Simulation summary

At the DFT (r2SCAN) level, cubic Mo3Si [Pm-3n] (Cr3Si-type phase, under pure shear stress on (001) along [110]) shows a G (small strain) of 119 GPa.
According to DFT (r2SCAN), tetragonal AlTi [P4/mmm] (L10 phase, relaxed shear along [11-2] on the (111) plane) has a G (small strain) of 58 GPa.